Simulation summary

At the DFT (r2SCAN) level, trigonal Ca3S2Te [P-3m1, #164] (-1.5% biaxial strain in the (0001) plane) shows a theoretical electronic band gap of 1.44 eV.

According to SCAN0, Cs2KRbPt2C4 [Cm] (-3% biaxial strain in the (010) plane, other dimensions held) has a theoretical electronic band gap of 2.39 eV.

According to TASK, triclinic CsMgBeI5 [P1, #1] has a theoretical electronic band gap of 6.38 eV.

According to HSE06+D3(BJ), Lu2IClBr4 [P1] has a theoretical electronic band gap of 4.48 eV.

At the hybrid DFT (HSE06) level, tetragonal FeO2 [P4_2nm, #102] (+1.6% uniaxial strain along [100], other dimensions held) shows a theoretical electronic band gap of 1.16 eV.

According to r2SCAN+D3(BJ)-ATM, orthorhombic Ti2NbIr [Ama2, #40] has a theoretical electronic band gap of 0.00 eV.

According to r2SCAN0, Al3PSb2 [P3m1] has a theoretical electronic band gap of 1.91 eV.

At the EV93 level, rhombohedral Cu2PbGeCl6 [R-3, #148] shows a theoretical electronic band gap of 2.00 eV.

At the hybrid DFT (HSE06) level, triclinic MgCdHgSeTe2 [P1, #1] shows a theoretical electronic band gap of 1.40 eV.

At the RS-DDH level, Ca6TiO8 [Fm-3m] shows a theoretical electronic band gap of 6.20 eV.

According to hybrid DFT (HSE06), orthorhombic W2Nb [Cmcm, #63] (+2.4% biaxial strain in the (100) plane, other dimensions held) has a theoretical electronic band gap of 0.00 eV.

At the DFT (LDA) level, orthorhombic PtCuPS2 [Cmc2_1, #36] shows a theoretical electronic band gap of 0.00 eV.